Computed values

formula, case, functional, remark, result
"vacancy-compensated Ba-doped Pca2₁ Hf₀.₅Zr₀.₅O₂, Ba on 6.25% of cation sites and vacancies on 3.12% of O sites", "(001) film, 0% biaxial strain, Hf₁₅Zr₁₅Ba₂O₆₂ SQS cell, single domain, axis 1 = long axis, axis 3 ∥ P (fluorite reference)", LDA, not checked against measurements, "effective piezoelectric coefficient d33,f of a clamped film along the film normal -5.45 pm/V"
"calcium- and titanium-codoped wurtzite Al₀.₆₇Sc₀.₃₃N, with 8.33% and 8.33% of cation sites occupied, respectively", "unstressed single-domain crystal, disorder represented by a single Al₂₄Sc₁₆Ti₄Ca₄N₄₈ quasirandom cell", HSE06, the same calculation in r2SCAN+rVV10 missed its lab check; functionals disagree widely, "film piezoelectric modulus d33,f under substrate clamping, along c 17.72 pm/V"
polar Pca2₁ phase of ZrO₂ with 6.25 cat.% Sn, "(111) film, -2% biaxial strain, Zr₃₀Sn₂O₆₄ SQS cell, single domain, axis 1 = long axis, axis 3 ∥ P (fluorite reference)", r²SCAN+rVV10, not checked against measurements, "effective piezoelectric coefficient d33,f of a clamped film along the film normal -3.55 pm/V"
polar o-HfO₂ co-doped on the cation sublattice with Al (12.5%) and Mo (6.25%), "at zero stress, single quasirandom Hf₂₆Al₄Mo₂O₆₄ supercell without domain walls, tensor axes: 1 long axis, 3 along P (P = 0 in fluorite)", r2SCAN, not checked against measurements, "film piezoelectric modulus d33,f under substrate clamping, along c -6.13 pm/V"